Relaxed structures from a DFT study of CoCl adsorbed on Si-terminated CoSi2(111) precovered with 9.0 Cl per nm²

They can include metastable forms and reference structures, such as a clean host or a free molecule. Learned potentials proposed many of the starting structures, and made any amorphous part.

A slab (Cl11Co37Si72, net moment 1.5 μB), relaxed in rev-vdW-DF2 with the first 54 atoms held:
120
Lattice="11.3475 0 0 -5.6737 9.8272 0 0 0 27.5" pbc="T T F"
Si 0 2.184 6
Si 3.783 2.184 6
Si 7.565 2.184 6
Si -1.891 5.46 6
Si 1.891 5.46 6
Si 5.674 5.46 6
Si -3.782 8.735 6
Si 0 8.735 6
Si 3.783 8.735 6
Co 1.891 1.092 6.772
Co 5.674 1.092 6.772
Co 9.456 1.092 6.772
Co 0 4.368 6.772
Co 3.783 4.368 6.772
Co 7.565 4.368 6.772
Co -1.891 7.643 6.772
Co 1.891 7.643 6.772
Co 5.674 7.643 6.772
Si 0 0 7.544
Si 3.783 0 7.544
Si 7.565 0 7.544
Si -1.891 3.276 7.544
Si 1.891 3.276 7.544
Si 5.674 3.276 7.544
Si -3.783 6.552 7.544
Si 0 6.552 7.544
Si 3.783 6.552 7.544
Si 1.891 1.092 9.088
Si 5.674 1.092 9.088
Si 9.456 1.092 9.088
Si 0 4.368 9.088
Si 3.783 4.368 9.088
Si 7.565 4.368 9.088
Si -1.891 7.643 9.088
Si 1.891 7.643 9.088
Si 5.674 7.643 9.088
Co 0 0 9.861
Co 3.783 0 9.861
Co 7.565 0 9.861
Co -1.891 3.276 9.861
Co 1.891 3.276 9.861
Co 5.674 3.276 9.861
Co -3.783 6.552 9.861
Co 0 6.552 9.861
Co 3.783 6.552 9.861
Si 0 2.184 10.633
Si 3.783 2.184 10.633
Si 7.565 2.184 10.633
Si -1.891 5.46 10.633
Si 1.891 5.46 10.633
Si 5.674 5.46 10.633
Si -3.782 8.735 10.633
Si 0 8.735 10.633
Si 3.783 8.735 10.633
Si -1.88 3.285 12.175
Si 1.903 3.272 12.176
Si 5.681 3.268 12.163
Si -0.004 6.545 12.176
Si 3.793 6.547 12.159
Si -3.747 6.567 12.166
Si -5.66 9.815 12.172
Si -1.878 9.8 12.181
Si 1.876 9.807 12.171
Co 1.89 5.481 12.95
Co 5.719 5.475 12.911
Co 0.028 2.193 12.975
Co 3.802 2.154 12.956
Co 7.547 2.184 12.956
Co -1.889 5.465 12.979
Co -3.771 8.731 12.995
Co 0.006 8.709 13.012
Co 3.772 8.703 12.971
Si 9.453 1.085 13.535
Si 3.778 4.368 13.581
Si 1.906 1.093 13.736
Si 5.684 1.076 13.748
Si 0.012 4.391 13.746
Si 7.592 4.361 13.73
Si 5.675 7.657 13.718
Si -1.885 7.637 13.77
Si 1.892 7.635 13.784
Si 5.683 5.454 15.098
Si 3.789 2.173 15.238
Si 7.539 2.168 15.24
Si 0.113 2.287 15.267
Si -1.884 5.472 15.275
Si 1.869 5.487 15.264
Si -3.804 8.733 15.268
Si 0.049 8.703 15.276
Si 3.751 8.719 15.257
Co 9.514 1.129 15.749
Co 3.805 4.366 15.816
Co 5.702 1.033 16.116
Co 1.888 1.123 16.089
Co 7.511 4.34 16.093
Co 0.01 4.395 16.081
Co -1.903 7.634 16.142
Co 5.641 7.62 16.087
Co 1.859 7.669 16.216
Si 11.297 0.084 16.507
Si -1.856 3.215 16.5
Si 5.566 3.294 16.649
Si 3.775 6.442 16.6
Si 7.492 6.504 16.632
Si -1.872 9.802 16.552
Si 7.717 0.087 16.747
Si 1.984 3.355 16.762
Si -0.047 7.274 17.36
Co 5.617 5.418 17.463
Cl -0.122 5.325 18.223
Cl 2.697 0.499 18.293
Cl 5.531 1.946 18.311
Cl 8.431 3.716 18.293
Cl 5.543 8.735 18.29
Cl 2.693 7.021 18.351
Cl -2.848 7.124 18.382
Cl 8.267 0.404 18.756
Cl 2.247 3.496 18.848
Cl -0.112 8.384 19.164
Cl 5.563 5.351 19.569

A slab (Cl11Co37Si72, net moment 1.4 μB), relaxed in rev-vdW-DF2 with the first 54 atoms held:
120
Lattice="11.3475 0 0 -5.6737 9.8272 0 0 0 27.5" pbc="T T F"
Si 0 2.184 6
Si 3.783 2.184 6
Si 7.565 2.184 6
Si -1.891 5.46 6
Si 1.891 5.46 6
Si 5.674 5.46 6
Si -3.782 8.735 6
Si 0 8.735 6
Si 3.783 8.735 6
Co 1.891 1.092 6.772
Co 5.674 1.092 6.772
Co 9.456 1.092 6.772
Co 0 4.368 6.772
Co 3.783 4.368 6.772
Co 7.565 4.368 6.772
Co -1.891 7.643 6.772
Co 1.891 7.643 6.772
Co 5.674 7.643 6.772
Si 0 0 7.544
Si 3.783 0 7.544
Si 7.565 0 7.544
Si -1.891 3.276 7.544
Si 1.891 3.276 7.544
Si 5.674 3.276 7.544
Si -3.783 6.552 7.544
Si 0 6.552 7.544
Si 3.783 6.552 7.544
Si 1.891 1.092 9.088
Si 5.674 1.092 9.088
Si 9.456 1.092 9.088
Si 0 4.368 9.088
Si 3.783 4.368 9.088
Si 7.565 4.368 9.088
Si -1.891 7.643 9.088
Si 1.891 7.643 9.088
Si 5.674 7.643 9.088
Co 0 0 9.861
Co 3.783 0 9.861
Co 7.565 0 9.861
Co -1.891 3.276 9.861
Co 1.891 3.276 9.861
Co 5.674 3.276 9.861
Co -3.783 6.552 9.861
Co 0 6.552 9.861
Co 3.783 6.552 9.861
Si 0 2.184 10.633
Si 3.783 2.184 10.633
Si 7.565 2.184 10.633
Si -1.891 5.46 10.633
Si 1.891 5.46 10.633
Si 5.674 5.46 10.633
Si -3.782 8.735 10.633
Si 0 8.735 10.633
Si 3.783 8.735 10.633
Si 7.571 -0.001 12.184
Si 11.344 0.001 12.177
Si 1.887 3.267 12.167
Si 5.689 3.26 12.164
Si 9.459 3.264 12.177
Si -3.755 6.565 12.162
Si -0.007 6.557 12.175
Si 3.781 6.567 12.163
Si -1.884 9.808 12.177
Co 3.79 2.158 12.948
Co 1.88 5.469 12.949
Co 5.708 5.475 12.902
Co 0.008 2.184 12.973
Co 7.57 2.177 12.992
Co -1.894 5.454 12.968
Co -3.783 8.731 12.967
Co 0.015 8.737 12.996
Co 3.782 8.737 12.991
Si 3.783 4.362 13.559
Si 1.893 1.089 13.716
Si 5.679 1.093 13.742
Si 9.456 1.09 13.744
Si -0.001 4.367 13.716
Si 7.574 4.352 13.72
Si -1.885 7.647 13.713
Si 1.898 7.645 13.743
Si 5.669 7.658 13.716
Si 5.67 5.463 15.088
Si 0.047 2.215 15.241
Si 3.751 2.179 15.222
Si -1.931 5.448 15.233
Si 1.867 5.443 15.225
Si -3.818 8.719 15.233
Si 7.548 2.167 15.285
Si 3.756 8.741 15.284
Si 0.062 8.777 15.283
Co 3.778 4.37 15.797
Co -1.889 7.651 16.033
Co 1.863 1.091 16.064
Co 5.653 1.083 16.104
Co 9.45 1.097 16.069
Co -0.023 4.353 16.064
Co 7.503 4.378 16.084
Co 1.868 7.641 16.104
Co 5.645 7.598 16.081
Si -0.024 6.579 16.512
Si -1.888 9.804 16.511
Si -0.017 0.046 16.612
Si -1.874 3.255 16.598
Si 5.553 3.326 16.6
Si 3.757 6.434 16.597
Si 7.528 6.539 16.642
Si 1.956 3.323 16.733
Si 7.558 0.005 16.815
Co 5.618 5.439 17.448
Cl 2.688 0.485 18.272
Cl 10.341 1.599 18.267
Cl 5.43 2.053 18.292
Cl 8.281 3.862 18.291
Cl -0.136 5.373 18.27
Cl 2.595 6.965 18.292
Cl -2.679 7.197 18.329
Cl 5.59 8.516 18.292
Cl 2.227 3.479 18.815
Cl 7.568 0.011 18.923
Cl 5.497 5.358 19.557

A slab (Cl11Co37Si72, net moment 1.6 μB), relaxed in rev-vdW-DF2 with the first 54 atoms held:
120
Lattice="11.3475 0 0 -5.6737 9.8272 0 0 0 27.5" pbc="T T F"
Si 0 2.184 6
Si 3.783 2.184 6
Si 7.565 2.184 6
Si -1.891 5.46 6
Si 1.891 5.46 6
Si 5.674 5.46 6
Si -3.782 8.735 6
Si 0 8.735 6
Si 3.783 8.735 6
Co 1.891 1.092 6.772
Co 5.674 1.092 6.772
Co 9.456 1.092 6.772
Co 0 4.368 6.772
Co 3.783 4.368 6.772
Co 7.565 4.368 6.772
Co -1.891 7.643 6.772
Co 1.891 7.643 6.772
Co 5.674 7.643 6.772
Si 0 0 7.544
Si 3.783 0 7.544
Si 7.565 0 7.544
Si -1.891 3.276 7.544
Si 1.891 3.276 7.544
Si 5.674 3.276 7.544
Si -3.783 6.552 7.544
Si 0 6.552 7.544
Si 3.783 6.552 7.544
Si 1.891 1.092 9.088
Si 5.674 1.092 9.088
Si 9.456 1.092 9.088
Si 0 4.368 9.088
Si 3.783 4.368 9.088
Si 7.565 4.368 9.088
Si -1.891 7.643 9.088
Si 1.891 7.643 9.088
Si 5.674 7.643 9.088
Co 0 0 9.861
Co 3.783 0 9.861
Co 7.565 0 9.861
Co -1.891 3.276 9.861
Co 1.891 3.276 9.861
Co 5.674 3.276 9.861
Co -3.783 6.552 9.861
Co 0 6.552 9.861
Co 3.783 6.552 9.861
Si 0 2.184 10.633
Si 3.783 2.184 10.633
Si 7.565 2.184 10.633
Si -1.891 5.46 10.633
Si 1.891 5.46 10.633
Si 5.674 5.46 10.633
Si -3.782 8.735 10.633
Si 0 8.735 10.633
Si 3.783 8.735 10.633
Si -1.868 3.27 12.178
Si 1.895 3.252 12.19
Si 5.674 3.261 12.159
Si 0.015 6.543 12.175
Si 3.777 6.55 12.154
Si -3.741 6.573 12.164
Si -5.652 9.817 12.182
Si -1.868 9.797 12.191
Si 1.886 9.79 12.173
Co 7.546 2.161 12.94
Co 1.889 5.465 12.947
Co 5.693 5.493 12.871
Co 3.8 2.146 12.971
Co 0.016 2.183 13.029
Co -1.865 5.469 12.956
Co -3.758 8.736 13.006
Co 0.016 8.7 13.011
Co 3.781 8.699 12.976
Si 9.441 1.075 13.566
Si 3.782 4.367 13.584
Si 7.585 4.367 13.592
Si 5.686 7.663 13.722
Si 1.901 1.097 13.771
Si 5.688 1.064 13.753
Si 0.012 4.386 13.766
Si -1.874 7.631 13.779
Si 1.904 7.624 13.782
Si 5.686 5.474 15.061
Si 7.562 2.154 15.248
Si 3.82 2.151 15.262
Si -1.884 5.446 15.266
Si 1.92 5.457 15.255
Si -3.776 8.72 15.285
Si 0.066 8.678 15.278
Si 3.778 8.711 15.266
Si 0.075 2.344 15.369
Co 9.527 1.134 15.784
Co 3.856 4.34 15.822
Co 7.522 4.347 15.834
Co 5.722 0.999 16.117
Co 1.897 1.123 16.104
Co 0.034 4.462 16.1
Co 5.674 7.604 16.103
Co -1.869 7.615 16.16
Co 1.893 7.63 16.207
Si -0.03 0.071 16.517
Si 5.686 3.282 16.628
Si 3.822 6.41 16.614
Si 7.531 6.421 16.61
Si -1.859 9.788 16.576
Si 7.731 0.048 16.741
Si 9.389 3.277 16.672
Si 2.009 3.354 16.765
Si -0.008 7.313 17.398
Co 5.681 5.374 17.461
Cl -0.046 5.374 18.243
Cl 2.736 0.483 18.327
Cl 5.635 1.936 18.295
Cl 5.595 8.69 18.284
Cl -2.786 7.05 18.354
Cl 2.732 6.96 18.358
Cl 8.278 0.251 18.748
Cl 9.15 3.283 18.753
Cl 2.273 3.485 18.847
Cl -0.102 8.405 19.198
Cl 5.691 5.276 19.558

A slab (Cl11Co37Si72, net moment 1.2 μB), relaxed in rev-vdW-DF2 with the first 54 atoms held:
120
Lattice="11.3475 0 0 -5.6737 9.8272 0 0 0 27.5" pbc="T T F"
Si 0 2.184 6
Si 3.783 2.184 6
Si 7.565 2.184 6
Si -1.891 5.46 6
Si 1.891 5.46 6
Si 5.674 5.46 6
Si -3.782 8.735 6
Si 0 8.735 6
Si 3.783 8.735 6
Co 1.891 1.092 6.772
Co 5.674 1.092 6.772
Co 9.456 1.092 6.772
Co 0 4.368 6.772
Co 3.783 4.368 6.772
Co 7.565 4.368 6.772
Co -1.891 7.643 6.772
Co 1.891 7.643 6.772
Co 5.674 7.643 6.772
Si 0 0 7.544
Si 3.783 0 7.544
Si 7.565 0 7.544
Si -1.891 3.276 7.544
Si 1.891 3.276 7.544
Si 5.674 3.276 7.544
Si -3.783 6.552 7.544
Si 0 6.552 7.544
Si 3.783 6.552 7.544
Si 1.891 1.092 9.088
Si 5.674 1.092 9.088
Si 9.456 1.092 9.088
Si 0 4.368 9.088
Si 3.783 4.368 9.088
Si 7.565 4.368 9.088
Si -1.891 7.643 9.088
Si 1.891 7.643 9.088
Si 5.674 7.643 9.088
Co 0 0 9.861
Co 3.783 0 9.861
Co 7.565 0 9.861
Co -1.891 3.276 9.861
Co 1.891 3.276 9.861
Co 5.674 3.276 9.861
Co -3.783 6.552 9.861
Co 0 6.552 9.861
Co 3.783 6.552 9.861
Si 0 2.184 10.633
Si 3.783 2.184 10.633
Si 7.565 2.184 10.633
Si -1.891 5.46 10.633
Si 1.891 5.46 10.633
Si 5.674 5.46 10.633
Si -3.782 8.735 10.633
Si 0 8.735 10.633
Si 3.783 8.735 10.633
Si 1.912 3.241 12.175
Si -1.884 3.271 12.177
Si 5.686 3.285 12.172
Si -3.762 6.547 12.175
Si 3.793 6.535 12.168
Si 0.02 6.56 12.171
Si -5.654 9.817 12.181
Si -1.888 9.81 12.183
Si 1.907 9.801 12.177
Co 7.565 2.147 12.943
Co -0.005 2.181 12.946
Co 3.819 2.172 12.949
Co 1.898 5.412 12.928
Co -1.85 5.477 12.967
Co 5.675 5.489 12.977
Co -3.783 8.706 12.975
Co -0.009 8.743 12.991
Co 3.819 8.716 12.95
Si 7.579 4.362 13.589
Si 1.909 7.635 13.613
Si 1.909 1.093 13.665
Si 9.468 1.063 13.732
Si -0.005 4.343 13.749
Si 3.821 4.347 13.733
Si 5.684 1.089 13.78
Si -1.892 7.644 13.772
Si 5.682 7.646 13.817
Si 1.925 5.325 15.135
Si 7.575 2.084 15.204
Si 0.001 2.166 15.25
Si 3.864 2.221 15.252
Si -1.885 5.5 15.26
Si 5.684 5.499 15.295
Si -3.813 8.705 15.251
Si 3.787 8.734 15.257
Si 0.013 8.766 15.291
Co 7.573 4.347 15.824
Co 1.883 7.555 15.848
Co 1.914 1.134 15.933
Co 9.443 1.072 16.068
Co 0.019 4.38 16.117
Co 3.793 4.366 16.072
Co -1.937 7.676 16.143
Co 5.768 1.153 16.207
Co 5.735 7.776 16.259
Si 9.374 3.283 16.488
Si 3.724 0.061 16.555
Si 3.734 6.591 16.595
Si 0.058 6.602 16.655
Si 1.904 3.182 16.795
Si 7.548 6.414 16.825
Si 1.917 9.668 16.782
Si 6.53 3.094 17.332
Co 1.883 5.473 17.41
Si -4.894 9.753 17.396
Cl 10.328 0.816 18.201
Cl 4.793 4.015 18.169
Cl 4.7 0.777 18.312
Cl -1.099 3.992 18.286
Cl -1.039 7.377 18.331
Cl 4.716 7.353 18.349
Cl 1.902 9.139 18.828
Cl 7.542 6.045 18.897
Cl 1.895 3.836 19.008
Cl 7.408 2.591 19.174
Cl -4.005 9.39 19.27

A slab (Cl10Co36Si72), relaxed in rev-vdW-DF2 with the first 54 atoms held:
118
Lattice="11.3475 0 0 -5.6737 9.8272 0 0 0 27.5" pbc="T T F"
Si 0 2.184 6
Si 3.783 2.184 6
Si 7.565 2.184 6
Si -1.891 5.46 6
Si 1.891 5.46 6
Si 5.674 5.46 6
Si -3.782 8.735 6
Si 0 8.735 6
Si 3.783 8.735 6
Co 1.891 1.092 6.772
Co 5.674 1.092 6.772
Co 9.456 1.092 6.772
Co 0 4.368 6.772
Co 3.783 4.368 6.772
Co 7.565 4.368 6.772
Co -1.891 7.643 6.772
Co 1.891 7.643 6.772
Co 5.674 7.643 6.772
Si 0 0 7.544
Si 3.783 0 7.544
Si 7.565 0 7.544
Si -1.891 3.276 7.544
Si 1.891 3.276 7.544
Si 5.674 3.276 7.544
Si -3.783 6.552 7.544
Si 0 6.552 7.544
Si 3.783 6.552 7.544
Si 1.891 1.092 9.088
Si 5.674 1.092 9.088
Si 9.456 1.092 9.088
Si 0 4.368 9.088
Si 3.783 4.368 9.088
Si 7.565 4.368 9.088
Si -1.891 7.643 9.088
Si 1.891 7.643 9.088
Si 5.674 7.643 9.088
Co 0 0 9.861
Co 3.783 0 9.861
Co 7.565 0 9.861
Co -1.891 3.276 9.861
Co 1.891 3.276 9.861
Co 5.674 3.276 9.861
Co -3.783 6.552 9.861
Co 0 6.552 9.861
Co 3.783 6.552 9.861
Si 0 2.184 10.633
Si 3.783 2.184 10.633
Si 7.565 2.184 10.633
Si -1.891 5.46 10.633
Si 1.891 5.46 10.633
Si 5.674 5.46 10.633
Si -3.782 8.735 10.633
Si 0 8.735 10.633
Si 3.783 8.735 10.633
Si -1.865 3.257 12.171
Si 1.892 3.25 12.18
Si 5.68 3.259 12.17
Si 3.793 6.548 12.162
Si -3.755 6.566 12.169
Si 0.021 6.551 12.171
Si -1.87 9.813 12.188
Si 1.907 9.807 12.166
Si 5.671 9.815 12.181
Co -1.857 5.447 12.926
Co 1.889 5.46 12.933
Co 5.703 5.481 12.94
Co 0.018 2.178 13.026
Co 3.792 2.154 12.983
Co 7.553 2.166 12.963
Co 0.04 8.733 12.967
Co 3.768 8.694 13.006
Co -3.785 8.756 12.966
Si 3.785 4.371 13.549
Si 9.45 1.079 13.582
Si 7.598 4.366 13.605
Si -1.884 7.64 13.636
Si 0.014 4.375 13.749
Si 5.687 7.658 13.737
Si 1.895 1.099 13.781
Si 5.683 1.078 13.756
Si 1.881 7.615 13.774
Si 1.922 5.431 15.221
Si 5.79 5.515 15.226
Si 0.064 8.721 15.241
Si 3.805 2.139 15.285
Si 7.554 2.132 15.277
Si -1.865 5.468 15.25
Si -3.777 8.739 15.258
Si 3.725 8.658 15.303
Si 0.059 2.319 15.364
Co 9.488 1.067 15.802
Co 7.609 4.329 15.848
Co 3.868 4.355 15.771
Co -1.885 7.64 15.903
Co 5.694 1.029 16.13
Co 1.884 1.115 16.131
Co 0.048 4.477 16.088
Co 5.691 7.623 16.093
Co 1.752 7.551 16.225
Si 11.307 0.056 16.532
Si 5.703 3.36 16.537
Si 3.83 6.43 16.519
Si 9.447 3.222 16.643
Si -1.863 9.728 16.596
Si 2.015 3.353 16.739
Si -3.691 6.499 16.715
Si 1.979 9.807 16.759
Si -0.326 7.325 17.443
Cl -0.19 5.362 18.247
Cl 2.693 0.417 18.332
Cl 5.62 2.141 18.291
Cl 2.755 6.804 18.311
Cl 5.556 8.661 18.293
Cl 9.432 2.925 18.713
Cl 8.052 0.087 18.803
Cl 2.259 3.489 18.822
Cl 7.573 6.039 18.765
Cl -0.414 8.303 19.295
